Computed values

Compound	Symmetry	Case	experimental value	Functional	Remark	Result
Al(N(CH3)2)Cl2* → AlCl2* + N(CH3)2* on RuAl(110) (mixed Al/Ru termination)	-	-	-	harmonic transition-state theory on RPBE//rev-vdW-DF2	-	log₁₀ of the forward rate constant k_f (s⁻¹) at 200 °C 5.4; log₁₀ of the forward rate constant k_f (s⁻¹) at 300 °C 6.7; log₁₀ of the forward rate constant k_f (s⁻¹) at 400 °C 7.6; log10 of the backward rate constant in site⁻¹ s⁻¹ at 300 °C and unit coverages 10.2; log10 of the reactive sticking coefficient at 300 °C -1.9
Ru(0001) with hcp-site O at one-quarter-monolayer coverage in a (2×2) arrangement	-	band of the antisymmetric deformation of CH3 bonded to Al and Ru (the lower in wavenumber of 2 such; one mode per cell) at the reacting site after the step AlMe3 → AlMe2* + Me*, A_cell = 1.0 nm²	-	r2SCAN+rVV10	not checked against measurements; the product may have lower forms	IR band intensity per simulation cell (electric field along the surface normal) 0.0 km/mol
isolated Pd adatom at a close-packed step edge of Ag(100)	-	-	-	DFT-PBEsol	-	total-energy difference, adatom at the base of the step minus adatom on the terrace -0.393 eV
CuPd	Pm-3m	under (110)[1-11] shear, all other stress components relaxed	-	DFT (r2SCAN)	past the first instability in r2SCAN	change in volume when sheared to 12.2% strain 0.2 %; change in volume when sheared to 14% strain 0.2 %
S diffusion along the coincidence interface of Mo(110) with Ti-terminated TiN(111)	-	matched at 14:13 surface cells, rotated by 0.8°, TiN strained by 0.2% and -2.7%	-	RPBE	the same calculation in r2SCAN missed its lab check; an idealized interface	E(substitutional S) − E(most stable S state there) 0.00 eV; S interstitial(cy) energy relative to the S ground-state configuration there 0.03 eV
bare β-Ga2O3(010)	-	reaction GaCl3(CO)* + CO(g) → GaCl3(CO)2* at a top Ga atom (originally bonded to 3 O), 1.37 nm² cell	-	RPBE//r2SCAN+rVV10	not checked against measurements; a state may be metastable; the surface is metastable, as it has a lower form	reaction energy of the ligand's uptake 0.41 eV
regular O site near the amorphous Al2O3/SnO(001) interface	-	6.0 Å into the amorphous Al2O3 from interface 1, total charge +1, reaction: O-H → H on another O, sought towards the channel's middle	-	HISS + transition-state theory with a kT/h prefactor	one path at one site in one model; not checked against measurements	decadic logarithm of the forward rate constant in 1/s, corrected for zero-point energy, at 125 °C 5.2; decadic logarithm of the forward rate constant in 1/s, corrected for zero-point energy, at 400 °C 8.6
amorphous In-Zn oxide (In:Zn = 1:2)	-	Zn atom (bonded to 4 O; 3.58 Å from the defect) at an O vacancy (charge 0; the missing O was bonded to 2 In and 1 Zn; nearest metals Zn at 1.6 Å, In at 1.7 Å, In at 1.8 Å, In at 3.3 Å and Zn at 3.6 Å)	-	HSE06 on r2SCAN geometries	such values missed their lab check; a learned potential made the glass	C_Q (e²qQ/h) of ⁶⁷Zn -18.9 MHz
amorphous oxide with a metal composition of In:Ga:Zn = 4:1:1	-	O atom (neighbours In at 2.02 Å (which has 5 O), In at 2.13 Å (5 O), In at 2.15 Å (5 O); 3.08 Å from the defect) at interstitial H (charge -1; as H on metal; nearest metals Zn at 1.8 Å, In at 1.8 Å, Zn at 3.2 Å, Ga at 3.4 Å and Ga at 3.7 Å)	-	LAK on r2SCAN geometries	such values missed their lab check; a learned potential made the glass; usually not the lowest form at this charge; includes a lasting rearrangement of the glass	¹⁷O C_Q 5.14 MHz; electric-field-gradient (EFG) asymmetry η 0.38
surface reaction SiHCl3_ad → SiHCl2_ad + Cl_ad on Si-terminated NbSi2(10-12) in the presence of 16.9 coadsorbed Nb per nm²	-	lateral cell area: 1.53 nm²	-	optB88-vdW//rev-vdW-DF2	the same calculation in rev-vdW-DF2 missed its lab check on clean surfaces' barriers; the surface itself rearranges; counts from the reactant's rearranged layer; the layer is metastable; the path may rise further; only an estimate, as no saddle converged; a reactant or product has no intact minimum	transition-state energy relative to the gas-phase reactant -0.82 eV
InAs	F-43m	tensile loading in the [210] direction, uniaxial stress state	-	DFT (r2SCAN)	-	relative change in volume ΔV/V_0 under 15% tensile strain 5.2 %; relative change in volume ΔV/V_0 under 17.5% tensile strain 5.6 %; relative change in volume ΔV/V_0 under 20% tensile strain 5.9 %; relative change in volume ΔV/V_0 under 22.5% tensile strain 5.5 %; relative change in volume ΔV/V_0 under 24% tensile strain 4.8 %; relative change in volume ΔV/V_0 under 25% tensile strain 4.3 %
α-In2Se3-type monolayer Al2S2Se (S-Al-S-Al-Se, bottom to top)	-	polar starting point (bottom metal in tetrahedra, top metal in octahedra), relaxed	-	DFT (r2SCAN)	not checked against measurements	computed electronic band gap 1.56 eV
H at an interstitial site in amorphous Al-Sn-Zn oxide (Al:Sn:Zn = 1:2:4 at. ratio)	-	averaged over 5 sites with the hydroxyl O coordinated by 1 Sn and 2 Zn, E_F at the CBM, referenced to ½H2	-	hybrid DFT (HSE06)	a learned potential made the glass; not checked against measurements	formation energy in charge state +1 -0.40 eV
HfSiO4	I41/amd	N on O's site next to Ti on Hf's site, charge 0, spin 1/2, about Cs symmetry, nucleus: O with 1 Si at 1.63 Å and 2 Hf at 2.11 to 2.28 Å, 2.86 Å from the atom with the most spin, mean of 2 alike	-	hybrid DFT (HSE06)	-	principal component of A(¹⁷O) with the smallest absolute value -3.04 MHz; ¹⁷O A-tensor eigenvalue of intermediate magnitude -3.13 MHz; ¹⁷O principal hyperfine coupling constant (largest in magnitude) -12.5 MHz; core-polarization contribution to the ¹⁷O isotropic hyperfine coupling constant 2.29 MHz
the aqueous equilibrium [Cr(SO4)(H2O)5]⁺ ⇌ [Cr(SO4)(OH)(H2O)4] + H⁺	-	ligand, in any protonation state: sulfate	-	ωB97M-V/SMD//B3LYP-D4 with 12 explicit outer waters	this method missed its lab check; the method's mean absolute error on like measurements is 1.6 log units; a structure keeps a stray imaginary mode	acidity constant pK_a at 25 °C 6.2; Δ_rG⦵(25 °C) 35.3 kJ/mol
amorphous oxide with a metal composition of In:Ga:Zn = 1:1:4	-	metal with a share of the trapped electrons at an O vacancy (charge 0)	-	HSE06 ΔSCF on r2SCAN geometries	not checked against measurements; a learned potential made the glass	average Zn 2p binding energy shift for 22 sites occupied by Zn, with respect to the Zn average in the defect-free film 0.11 eV; lowest Zn 2p chemical shift from the mean zinc binding energy in the defect-free film (22 sites where the atom is zinc) -0.25 eV; Zn 2p core-level binding energy shift relative to the Zn average in the defect-free film (maximum over 22 sites where the atom is Zn) 0.80 eV; 1σ scatter in ΔE_B(Zn 2p) over 22 sites where the atom is Zn 0.29 eV
Mg diffusion along the coincident-site Ir(111)/SiO2(0001) heterointerface (O-terminated α-quartz SiO2)	-	13:4 supercell match, relative rotation 13.9°, with the strain (-0.4% and -0.4%) applied to SiO2	-	DFT (r2SCAN)	this method missed its lab check; an idealized interface	E(substitutional Mg) − E(most stable Mg state there) 0.00 eV; relative energy of the substitutional Mg–vacancy pair on Ir sites, referenced to the most stable Mg state there 0.12 eV
NHNH* on Rh(100)	-	-	-	r2SCAN+rVV10//rev-vdW-DF2	the same calculation in rev-vdW-DF2 missed its lab check	adsorbate binding energy (negative = attractive) -3.47 eV; E_f (vs. NH3(g), H2(g)) 0.11 eV
α-quartz SiO2	-	H-vacancy pair (H_i–V_Si), magnetic moment 1 μB in charge state 0 and 0 μB in charge state -1, metastable configuration in charge states 0 and -1	-	HISS	this method missed its lab check	acceptor ionization energy (−/0) 3.64 eV; trap depth E_c − E_t (−/0) 5.33 eV
isolated Al adatom on Ir(111) under 3% biaxial tensile strain	-	-	-	DFT-PBEsol	the same calculation in r2SCAN+rVV10 missed its lab check on metal adatoms	adatom adsorption energy, E_ads = E(slab+atom) − E(slab) − E(atom) -5.041 eV
a-GaF3	-	ligand transfer F* + SiHCl(CH3)2 → Cl* + SiHF(CH3)2, which hands Cl to a top Ga atom (originally bonded to 5 F), A = 1.39 nm² per surface cell	-	ωB97M-V//r2SCAN+rVV10	r2SCAN+rVV10 missed its lab check on barriers; a more strongly bound state lies off this path; one site of one small amorphous model	overall barrier including desorption (largest rise from any state to a later one) 0.55 eV
Co (40-43) surface	P6_3/mmc	miscut from (10-11), no reconstruction, short first interlayer spacing on the terrace, lowest-energy step-edge termination (PBEsol), minimum coordination number 8 at Co	Co (Fm-3m): mean surface energy = 1.95 J/m² (solid at melting point)	r2SCAN+rVV10 on rescaled PBEsol geometries	not checked against measurements; a single point with large forces left, so relaxing it would change the energy	γ_surf 2.86 J/m²
rutile SnO2	-	Sb-Ga pair (Sb_Sn–Ga_Sn), charge +1, spin 1/2, about Cs symmetry, nucleus: Ga with 6 O at 1.96 to 2.16 Å, part of the defect, 2.16 Å from the atom with the most spin	-	hybrid DFT (HSE06)	-	⁶⁹Ga nuclear quadrupole coupling eQV_zz/h 21.4 MHz; EFG asymmetry (V_xx − V_yy)/V_zz 0.23; Voronoi spin population of the atom -0.007 electrons; l = 0 projected spin population in the atom's PAW sphere -0.002 electrons; site-projected net spin of p character (PAW sphere) -0.004 electrons; d-orbital spin population in the atom's PAW sphere -0.001 electrons
Si(001)-2×1 with H termination	-	reaction CH3(g) + H* → CH4(g) (abstraction by a radical) at a surface Ge atom next to Ge, lateral cell size 2.36 nm²	-	rev-vdW-DF2//r2SCAN+rVV10	r2SCAN+rVV10 missed its lab check on barriers	transition-state energy above the adsorbed reactants -0.01 eV; relative energy of the TS (separated reactants = 0) -0.16 eV; reverse barrier from the adsorbed products 1.60 eV; overall energy barrier including desorption (largest rise from any state to a subsequent one) 0.13 eV
β-Si3N4	-	Sc dopant on a Si site, charge 0, spin 1/2, about Cs symmetry, nucleus: Si with 4 N at 1.71 to 1.74 Å, 1.74 Å from the atom with the most spin, the lower in isotropic coupling's size of 2 such	-	PBEsol on HSE06 geometries	-	Voronoi spin population of the atom 0.004 electrons
Zr–O bond cleavage by F⁻ in the zirconium silicate cluster model ZrF3-OSi(OH)3 in aqueous solution	-	3 additional explicit H₂O, etchant at 1 mol L⁻¹, path starting with binding of the new group at the metal center	-	ωB97M-V/C-PCM//B3LYP-D4	this method missed its lab check; rough, as its top isn't a saddle; the metal has fewer neighbors than in many solids, so may react far more easily than its film; the metal may hold too few waters; ωB97M-V's barriers on metals are below measured ones; forms with a further bridge, which can be much lower, were left out	largest free energy barrier at 25 °C measured from the reactants or any preceding minimum 72.6 kJ/mol; lg(k/s⁻¹) per bond from Eyring theory at 25 °C and c(etchant) = 1 mol/L 0.1
titanium at the coincidence-lattice interface of iridium (111) with the aluminum-terminated (0001) face of α-phase Al2O3	-	energetically preferred site, 0.77 nm² of interface per solute atom, 3:1 surface cells matched at 30°, mismatch strain of -1.1% and -1.1% taken up by Al2O3	-	DFT (r2SCAN)	an idealized interface, with no sites tried inside the Al2O3	shortest Ti-Ir distance from the solute 2.63 Å; QTAIM charge of the Ti solute 1.63 e; Voronoi cell volume of the Ti solute 13.7 Å³
polar orthorhombic (Pca21) HfO2 with Sc on 6.25% of the cation sites and compensating vacancies on 1.56% of the O sites	-	(001) film at +2% biaxial strain, one quasi-random Hf30Sc2O63 cell, uniform polarization reversal with the polar and spacer layers swapping roles	-	HSE06 on r2SCAN+rVV10 geometries	not checked against measurements; the path passes a structure below both polar states; may be too low, as this method's own top may lie elsewhere	polarization reversal barrier 12.7 meV per formula unit
formation of solid tungsten from W(CO)6(g) and 6 CH3OH(g) with release of 12 HCHO(g)	-	-	-	CCSD(T) with measured sublimation enthalpies	-	enthalpy change of the reaction at 298 K 8.61 eV
polar orthorhombic (Pca21) Hf0.5Zr0.5O2 with Zn on 3.12% of the cation sites and W on 3.12% of the cation sites	-	stress-free, one quasi-random Hf15Zr15ZnWO64 cell	-	r2SCAN+rVV10	-	crystal density 8.268 g/cm3; effective polar vibrational mode frequency 302 cm-1
SiH2Cl2* → SiHCl2* + H* on Si-precovered Co/Si-terminated CoSi(100) (13.7 Si/nm²)	-	lateral cell area: 1.17 nm²	-	harmonic transition-state theory on RPBE//rev-vdW-DF2	the reactant is unbound in this method, so this means little	log₁₀ of the forward rate constant k_f (s⁻¹) at 200 °C 6.5; log₁₀ of the forward rate constant k_f (s⁻¹) at 300 °C 7.5; log₁₀ of the forward rate constant k_f (s⁻¹) at 400 °C 8.2
amorphous InGaO_x (In/Ga = 1/5)	-	O atom (bonded to 3 Ga at 1.90 to 2.00 Å), quenched structure 4, no defects	-	r2SCAN with semicore states	such values missed their lab check; a learned potential made the glass	¹⁷O C_Q 3.54 MHz